HSE06 ΔSCF on r²SCAN+rVV10 geometries run on OH-terminated amorphous Al₂O₃ (7.2 OH nm⁻²), B atom (bonded to 3 C, and to O of the surface) of intact adsorbed BMe3, adsorbed at a surface density of 0.90 × 10¹⁴ per cm² (remark: its lab check passed, but had no case like this; one small patch, and a learned potential made the glass; the surface is metastable, as it has a lower form) finished: B 1s core-level binding energy (CLBE, from the surface's pre-adsorption vacuum level, aligned to one measured peak) = 193.68 eV
RPBE ΔSCF on r²SCAN+rVV10 geometries run on Ru(0001), with a quarter layer of O in hcp hollows (2×2), B atom (bonded to 4 H and B) of intact adsorbed B2H6, coverage 0.99 per nm² (remark: its lab check passed, but had no case like this; at best metastable, as a reacted form is lower) finished: boron 1s electron binding energy below the Fermi level after calibration against a single experimental peak = 189.52 eV
RPBE ΔSCF on r²SCAN+rVV10 geometries run on bare Pnma-NiSi(010) (shortest cell edge along b), B atom (bonded to 4 H and B, and to 2 Ni of the surface) of intact adsorbed B2H6, adsorbed at a surface density of 0.89 × 10¹⁴ per cm² (remark: its lab check passed, but had no case like this; the thin slab distorts; the surface is metastable, as it has a lower form; at best metastable, as a reacted form is lower; a bond of the surface opens) finished: boron 1s electron binding energy below the Fermi level after calibration against a single experimental peak = 190.70 eV
PBEsol ΔSCF on r²SCAN+rVV10 geometries run on Ir(111) with one fcc-bound O atom per four top-layer Ir atoms (2×2 periodicity), B atom (bonded to 3 H, and to 3 Ir of the surface) of intact adsorbed BH3, adsorbed at a surface density of 0.98 × 10¹⁴ per cm² (remark: its lab check passed, but had no case like this; at best metastable, as a reacted form is lower) finished: boron 1s electron binding energy below the Fermi level after calibration against a single experimental peak = 189.34 eV
r²SCAN ΔSCF on r²SCAN+rVV10 geometries run on amorphous Si₃N₄ with areal densities of 4.3 × 10¹⁴ NH₂/cm² and 4.3 × 10¹⁴ NH/cm², B atom (bonded to 3 F, and to N of the surface) of intact adsorbed BF3, adsorbed at a surface density of 0.86 × 10¹⁴ per cm² (remark: its lab check passed, but had no case like this; one small patch, and a learned potential made the glass; the surface is metastable, as it has a lower form) finished: B 1s core-level binding energy (CLBE, from the surface's pre-adsorption vacuum level, aligned to one measured peak) = 197.96 eV
r²SCAN ΔSCF on r²SCAN+rVV10 geometries run on hydroxylated monoclinic HfO₂ (-111) facet with 2.3 terminal OH and 2.3 μ-OH groups per nm², B atom (bonded to 3 Cl, and to O of the surface) of intact adsorbed BCl3, adsorbed at a surface density of 0.76 × 10¹⁴ per cm² (remark: its lab check passed, but had no case like this; a bond of the surface opens) finished: B 1s core-level binding energy (CLBE, from the surface's pre-adsorption vacuum level, aligned to one measured peak) = 197.87 eV
r²SCAN ΔSCF on r²SCAN+rVV10 geometries run on gaseous borane (BH3), B atom (bonded to 3 H), isolated molecule finished: B 1s photoelectron peak position on a vacuum-referenced binding-energy scale calibrated with one experimental line = 197.84 eV, XPS chemical shift of B 1s vs. B bonded to 3 Cl in BCl₃(g) = -2.14 eV, B 1s CLS in the initial-state approximation, relative to B bonded to 3 Cl in an isolated BCl₃ molecule = -3.79 eV, B 1s core-level shift minus its initial-state part, relative to B bonded to 3 Cl in gas-phase BCl₃ = 1.65 eV
HSE06 ΔSCF on r²SCAN+rVV10 geometries run on amorphous SiO2 with 4.1 OH per nm², B atom (bonded to 3 F, and to O of the surface) of intact adsorbed BF3, coverage 0.69 per nm² (remark: its lab check passed, but had no case like this; one small patch, and a learned potential made the glass; the surface is metastable, as it has a lower form; at best metastable, as a reacted form is lower) finished: B 1s core-level binding energy (CLBE, from the surface's pre-adsorption vacuum level, aligned to one measured peak) = 200.62 eV